We ran r2SCAN on HSE06 geometries on Al on Si's site next to interstitial Co in diamond cubic Si (Fd-3m) (charge 0, spin 1, about C3v symmetry, nucleus: Si with 4 Si at 2.35 to 2.36 Å, 4.58 Å from the atom with the most spin, mean of 3 alike) (remark: the isotropic part lacks core polarization) and found that its isotropic ²⁹Si hyperfine coupling a is -4.51 MHz and its axial ²⁹Si hyperfine coupling b (A∥ = a + 2b) is -0.66 MHz.